| Crystal | Symmetry | Functional | Transverse speed of sound in a polycrystal [km/s] | Elastic Debye temperature [K] |
|---|---|---|---|---|
| triclinic ScAlGa₂Nb₄O₁₆ | #1 | MACE-MPA-0 (machine-learned potential) | 3.433 | 513.1 |
| monoclinic Ba₄SnGeO₈ | #6 | rigid-ion Morse (force field) | 1.874 | 234.0 |
| monoclinic SnPb₅SeTe₂S₃ | #6 | PET-OMat-S (machine-learned potential) | 1.484 | 155.6 |
| triclinic Cd₂ZnHg₅S₆Se₂ | #1 | MACE-MPA-0 (machine-learned potential) | 1.507 | 168.7 |
| ZrNbIr10 | C2/m | r2SCAN meta-GGA | 3.143 | 422.4 |
| NbMo3Co3 | P-6m2 | r2SCAN meta-GGA | 3.689 | 515.3 |
| monoclinic LaCuO₃ | #14 | GGA-PBEsol | 2.346 | 318.7 |
| orthorhombic MnCo₃Ru₂ | #38 | SevenNet-l3i5 (machine-learned potential) | 2.814 | 410.6 |